Simulation summary

AgCdHgBSe4 (I-4) was studied in PET-MAD-S 1.6 (machine-learned potential), where its C44 equals 26.24 GPa, its largest normal-mode wavenumber at the simulation cell's Brillouin-zone center equals 514.4 cm-1, its formation energy referenced to the I-4 phases of AgHg2BSe4 and AgCd2BSe4 equals -3.464 meV/atom, its VRH Poisson's ratio equals 0.342, its longitudinal sound velocity vl (polycrystalline) equals 3.669 km/s and its transverse sound velocity vt of the polycrystalline aggregate equals 1.799 km/s. Germanium on the carbon site in Nb2C (Pnma) (1 in 8) was studied in v2-sregTM, where its density of states N(E) averaged over approximately EF ± 0.4 eV equals 0.503 states/eV per atom. Within HSE06, titanium on the scandium site (11-fold site) in Sc4Pt2Zn (R-3m) (1 in 16) is found to have a ΔE_sub of 1.05 eV. VW2GeSi5(1 1 0) surface (I4mm) (4.5 Å film) was studied in r2SCAN+SOC, where its WF equals 4.48 eV. Within PBEsol, the (110) surface of WPt2Ni2 (C2/m) (9.5 Å film) is found to have a surface energy σ of 2.89 J m-2. W4Ir5Zn (P4/mmm) was studied in r²SCAN, where its density of states N(E) averaged over approximately EF ± 0.2 eV equals 0.402 states/eV per atom. Hf2CSe (P6_3/mmc) was studied in HSEsol, where its density of states N(E) averaged over approximately EF ± 0.4 eV equals 0.176 states/eV per atom. Within PET-OMat-S (machine-learned potential), neutral hydrogen in an interstitial position in AsP3 (R3) (36-atom cell, As-rich) is found to have a formation enthalpy of 0.47 eV.